Computed values

YScAlN3 (P3m1) by PET-OMat-S (machine-learned potential) → arithmetic mean of the Voigt and Reuss shear moduli 105.8 GPa, VRH Young's modulus 266.6 GPa, elastic tensor component C11 342.8 GPa, elastic tensor component C12 127.4 GPa, elastic tensor component C13 82.52 GPa, elastic tensor component C33 400.1 GPa
Cd2HgZn2SeS4 (Cm) by Stillinger-Weber (force field) → arithmetic mean of the Voigt and Reuss shear moduli 34.02 GPa, VRH Young's modulus 87.76 GPa, ω_max(Γ) of the simulation cell 434.6 cm^-1, energy relative to the composition-weighted average of Cd2HgZn2S5 and Cd2HgZn2Se5 in their Cm forms 6.768 meV per atom
Ti3Ni3CdSi2 (Amm2) by MACE-MPA-0 (machine-learned potential) → arithmetic mean of the Voigt and Reuss shear moduli 35.67 GPa, VRH Young's modulus 98.23 GPa, ω_max(Γ) of the simulation cell 315.1 cm^-1
HfTa7C5 (R3m) by MACE-MPA-0 (machine-learned potential) → arithmetic mean of the Voigt and Reuss shear moduli 101.6 GPa, VRH Young's modulus 269.4 GPa, ω_max(Γ) of the simulation cell 665.3 cm^-1, energy relative to the composition-weighted average of Hf8C5 and Ta8C5 in their R-3m forms -4.602 meV per atom
BaSr2Ti3O9 (P3m1) by rigid-ion Morse (force field) (remark: doubtful) → arithmetic mean of the Voigt and Reuss shear moduli 92.43 GPa, VRH Young's modulus 234.0 GPa, ω_max(Γ) of the simulation cell 787.6 cm^-1, energy relative to the composition-weighted average of BaTiO3 and SrTiO3 in their R3m forms 3.460 meV per atom, VRH Poisson's ratio 0.266, longitudinal sound speed in the polycrystalline material 7.331 km s⁻¹
HfZrTiN3 (P3m1) by PET-MAD-S 1.6 (machine-learned potential) → arithmetic mean of the Voigt and Reuss shear moduli 139.1 GPa, VRH Young's modulus 345.5 GPa, elastic tensor component C11 392.9 GPa, elastic tensor component C12 116.0 GPa, elastic tensor component C13 154.9 GPa, elastic tensor component C33 368.4 GPa
Cd2Zn4S3Te2Se (Cm) by Stillinger-Weber (force field) → arithmetic mean of the Voigt and Reuss shear moduli 31.93 GPa, VRH Young's modulus 83.49 GPa, ω_max(Γ) of the simulation cell 427.9 cm^-1, energy relative to the composition-weighted average of Cd2Zn4S3Te3 and Cd2Zn4S3Se3 in their Cm forms 25.14 meV per atom, VRH Poisson's ratio 0.307, longitudinal sound speed in the polycrystalline material 4.724 km s⁻¹
InAl6P5As2 (Imm2) by GFN1-xTB (tight binding) → arithmetic mean of the Voigt and Reuss shear moduli 29.65 GPa, VRH Young's modulus 77.70 GPa
KNa3Se2 (P-4m2) by SevenNet-l3i5+D3(BJ) (machine-learned potential) → arithmetic mean of the Voigt and Reuss shear moduli 9.90 GPa, VRH Young's modulus 26.20 GPa, energy relative to the composition-weighted average of K2Se and Na2Se in their Fm-3m forms 36.69 meV per atom
ordered NbAs0.875P0.125 (P1) by PET-OMAD-S (machine-learned potential) → arithmetic mean of the Voigt and Reuss shear moduli 77.38 GPa, VRH Young's modulus 199.6 GPa, ω_max(Γ) of the simulation cell 353.2 cm^-1, energy relative to the composition-weighted average of NbP and NbAs in their I41md forms 2.298 meV per atom
PbAl2SnO6 (R3) by MACE-MPA-0+D3(BJ) (machine-learned potential) → arithmetic mean of the Voigt and Reuss shear moduli 78.00 GPa, VRH Young's modulus 202.5 GPa, elastic tensor component C11 332.3 GPa, elastic tensor component C12 142.4 GPa, elastic tensor component C13 73.58 GPa, elastic tensor component C33 279.0 GPa
ordered ZnSe0.5Te0.5 (P3m1) by WC → arithmetic mean of the Voigt and Reuss shear moduli 23.06 GPa, VRH Young's modulus 61.72 GPa, elastic tensor component C11 95.98 GPa, elastic tensor component C12 50.32 GPa, elastic tensor component C13 41.50 GPa, elastic tensor component C33 113.0 GPa
ordered Sc0.25In0.75N (Pm-3m) by DFT-r2SCAN → arithmetic mean of the Voigt and Reuss shear moduli 114.7 GPa, VRH Young's modulus 286.9 GPa, energy relative to the composition-weighted average of ScN and InN in their Fm-3m forms 47.70 meV per atom, VRH Poisson's ratio 0.251, longitudinal sound speed in the polycrystalline material 6.784 km s⁻¹, S-wave velocity of the polycrystalline material 3.914 km s⁻¹
Li2ReCl6 (R-3) by MACE-MPA-0+D3(BJ) (machine-learned potential) → arithmetic mean of the Voigt and Reuss shear moduli 7.67 GPa, VRH Young's modulus 19.92 GPa, elastic tensor component C11 49.59 GPa, elastic tensor component C12 15.46 GPa, elastic tensor component C13 4.03 GPa, elastic tensor component C33 20.30 GPa
In2Al5GaO12 (P1) by MACE-MPA-0+D3(BJ) (machine-learned potential) → arithmetic mean of the Voigt and Reuss shear moduli 74.32 GPa, VRH Young's modulus 193.8 GPa, ω_max(Γ) of the simulation cell 785.5 cm^-1, energy relative to the composition-weighted average of InGa3O6 and InAl3O6 in their Cm forms -0.544 meV per atom, VRH Poisson's ratio 0.303, longitudinal sound speed in the polycrystalline material 7.418 km s⁻¹
MnFePdPt5 (Amm2) by MACE-MPA-0 (machine-learned potential) → arithmetic mean of the Voigt and Reuss shear moduli 88.18 GPa, VRH Young's modulus 234.0 GPa, ω_max(Γ) of the simulation cell 204.1 cm^-1
Ca2TiMn2O8 (C2/m) by PET-OMat-S+D3(BJ) (machine-learned potential) → arithmetic mean of the Voigt and Reuss shear moduli 57.64 GPa, VRH Young's modulus 150.8 GPa, ω_max(Γ) of the simulation cell 674.4 cm^-1, energy relative to the composition-weighted average of Ca2Mn3O8 and Ca2Ti3O8 in their C2/m forms 26.18 meV per atom, VRH Poisson's ratio 0.308, longitudinal sound speed in the polycrystalline material 7.307 km s⁻¹
Hf3ZrSSe7 (Cm) by PET-MAD-S 1.6+D3(BJ) (machine-learned potential) → arithmetic mean of the Voigt and Reuss shear moduli 21.70 GPa, VRH Young's modulus 53.21 GPa
BiSbSeTe2 (R3m) by PBE+D3 → arithmetic mean of the Voigt and Reuss shear moduli 24.89 GPa, VRH Young's modulus 62.49 GPa, elastic tensor component C11 85.69 GPa, elastic tensor component C12 24.54 GPa, elastic tensor component C13 29.87 GPa
Ni2AlBi (Pmn21) by PET-OMat-S (machine-learned potential) → arithmetic mean of the Voigt and Reuss shear moduli 38.28 GPa, VRH Young's modulus 102.7 GPa
ordered Mg0.75Zn0.25O (Pm-3m) by MACE-MPA-0 (machine-learned potential) → arithmetic mean of the Voigt and Reuss shear moduli 99.89 GPa, VRH Young's modulus 247.1 GPa, energy relative to the composition-weighted average of ZnO and MgO in their Fm-3m forms -6.929 meV per atom, VRH Poisson's ratio 0.237, longitudinal sound speed in the polycrystalline material 8.218 km s⁻¹, S-wave velocity of the polycrystalline material 4.826 km s⁻¹
ordered Sn0.2Si0.3Ge0.5 (Cm) by PET-OMat-S (machine-learned potential) → arithmetic mean of the Voigt and Reuss shear moduli 38.88 GPa, VRH Young's modulus 95.39 GPa, VRH Poisson's ratio 0.227, Vickers hardness (empirical model) 5.871 GPa, longitudinal sound speed in the polycrystalline material 4.901 km s⁻¹, S-wave velocity of the polycrystalline material 2.914 km s⁻¹
Cs4AgAu3O4 (Fmm2) by DFT-PBEsol → arithmetic mean of the Voigt and Reuss shear moduli 9.67 GPa, VRH Young's modulus 25.79 GPa, ω_max(Γ) of the simulation cell 539.4 cm^-1, energy relative to the composition-weighted average of CsAuO and CsAgO in their I4/mmm forms -4.019 meV per atom, VRH Poisson's ratio 0.333, longitudinal sound speed in the polycrystalline material 2.375 km s⁻¹
Sc2GaAlO6 (R3) by MACE-MPA-0+D3(BJ) (machine-learned potential) → arithmetic mean of the Voigt and Reuss shear moduli 90.58 GPa, VRH Young's modulus 234.7 GPa, elastic tensor component C11 347.8 GPa, elastic tensor component C12 159.8 GPa, elastic tensor component C13 114.3 GPa, elastic tensor component C33 272.2 GPa
Ta3W4Mo (Pmm2) by PET-OMat-S (machine-learned potential) → arithmetic mean of the Voigt and Reuss shear moduli 88.72 GPa, VRH Young's modulus 237.0 GPa, VRH Poisson's ratio 0.336
Y4BiSb3 (Pm-3m) by DFT-PBE → arithmetic mean of the Voigt and Reuss shear moduli 34.96 GPa, VRH Young's modulus 87.53 GPa, ω_max(Γ) of the simulation cell 158.6 cm^-1, energy relative to the composition-weighted average of YBi and YSb in their Fm-3m forms 3.678 meV per atom, VRH Poisson's ratio 0.252, longitudinal sound speed in the polycrystalline material 4.068 km s⁻¹
InGa2P2As (P3m1) by DFT-PBEsol → arithmetic mean of the Voigt and Reuss shear moduli 41.14 GPa, VRH Young's modulus 103.7 GPa, elastic tensor component C11 132.6 GPa, elastic tensor component C12 44.02 GPa
In2Al3As5 (Imm2) by PET-OMAD-S+D3(BJ) (machine-learned potential) → arithmetic mean of the Voigt and Reuss shear moduli 29.99 GPa, VRH Young's modulus 78.20 GPa, VRH Poisson's ratio 0.304, Vickers hardness (empirical model) 4.529 GPa, longitudinal sound speed in the polycrystalline material 4.747 km s⁻¹, S-wave velocity of the polycrystalline material 2.521 km s⁻¹
Hg3Zn3Te2SSe3 (P31m) by Stillinger-Weber (force field) → arithmetic mean of the Voigt and Reuss shear moduli 23.19 GPa, VRH Young's modulus 61.91 GPa, ω_max(Γ) of the simulation cell 397.6 cm^-1, energy relative to the composition-weighted average of HgZnSSe and HgZnTeSe in their P3m1 forms -0.279 meV per atom, VRH Poisson's ratio 0.335, longitudinal sound speed in the polycrystalline material 3.674 km s⁻¹
Hf2Se3S (Cm) by PET-MAD-S 1.6+D3(BJ) (machine-learned potential) → arithmetic mean of the Voigt and Reuss shear moduli 22.24 GPa, VRH Young's modulus 54.48 GPa, ω_max(Γ) of the simulation cell 291.8 cm^-1, energy relative to the composition-weighted average of HfS2 and HfSe2 in their P-3m1 forms 2.861 meV per atom
Ni4SiGeO8 (F-43m) by rigid-ion Morse (force field) → arithmetic mean of the Voigt and Reuss shear moduli 97.89 GPa, VRH Young's modulus 250.9 GPa, ω_max(Γ) of the simulation cell 910.4 cm^-1, energy relative to the composition-weighted average of Ni2GeO4 and Ni2SiO4 in their Fd-3m forms 5.276 meV per atom, VRH Poisson's ratio 0.282, longitudinal sound speed in the polycrystalline material 7.583 km s⁻¹
InGaB6N4P4 (Cm) by PET-OMAD-S (machine-learned potential) → arithmetic mean of the Voigt and Reuss shear moduli 75.78 GPa, VRH Young's modulus 191.7 GPa, ω_max(Γ) of the simulation cell 1299 cm^-1